DFT results

Compound  Symmetry  Case  Theory  Vacuum work function [eV]  measured
AgPSe  Pnma  (010) slab, top layer a half layer of AgPSe, then AgPSe  r2SCAN  5.27  -
niobium nickel germanide Nb9Ni4Ge  I4/mcm  (110) slab, top layer 2 Nb, then Ni, 2 Nb and 2 Nb  r2SCAN  4.07  -
rock-salt HfN  Fm-3m  (110) surface, ending in half a plane of HfN over HfN  r2SCAN  2.75  HfN (Fm-3m): work function 3.7 eV
Hg2CdSe2S  Cmc2_1  (001) slab, top layer a half layer of Cd, then 2 Hg  r2SCAN+rVV10  4.16  -
NbSiP  P4/nmm  (001) slab, top layer P, then Nb  r2SCAN  5.42  -
Fe-Co compound Fe3Co  Immm  (011) slab, top layer Fe, then Co  r2SCAN  3.97  -
Mg(NO3)3  Cc  (001) slab, top layer Mg, then O  r2SCAN  8.23  -
Ho-Cu-Cd compound HoCu4Cd  F-43m  (100) slab, top layer a half layer of Cu, then Cd  r2SCAN  4.05  -